Simulation summary

## Ti2SiGe (space group C2/m)
PET-MAD-S 1.6 (machine-learned potential) results
remark: without LO-TO splitting
highest-frequency Γ mode without LO–TO splitting: 366 1/cm

## AuCuSn2 (space group P-3m1)
PBEsol results
remark: without LO-TO splitting
highest-frequency Γ mode without LO–TO splitting: 210 1/cm